Calculated properties

Co3TeO6 in R3, #146
functional: r²SCAN+U+rVV10
remark: the magnetic order is undecided
net magnetization: 0.00 μB/atom

lithium copper antimonide Li8Cu3Sb4 in P-43m, #215
functional: r²SCAN
net magnetization: 0.00 μB/atom

magnesium iron titanium oxide Mg3Fe9Ti4O24 in P1, #1
functional: r²SCAN+U
net magnetization: 0.00 μB/atom

Ba2IBrF2 in Pmma
functional: HSEsol
net magnetization: 0.00 μB/atom

LuIn3 in Pm-3m
functional: r²SCAN
net magnetization: 0.00 μB/atom

copper tin sulfide Cu4SnS5 in I-4, #82
functional: PBEsol
net magnetization: 0.00 μB/atom

cesium mercury zinc chloride Cs2HgZnCl6 in Fm-3m, #225
functional: r²SCAN+rVV10
net magnetization: 0.00 μB/atom

CdB2O4 in I-4, #82
functional: r²SCAN
net magnetization: 0.00 μB/atom

B2H6 in C2/m, #12
functional: optB86b-vdW
net magnetization: 0.00 μB/atom

Zr2CAs in P63/mmc, #194
functional: r²SCAN
net magnetization: 0.00 μB/atom

BaBiO2Br in C2/m, #12
functional: vdW-DF3-opt2
net magnetization: 0.00 μB/atom

CsBaPS4 in Pnma, #62
functional: r²SCAN+rVV10
net magnetization: 0.00 μB/atom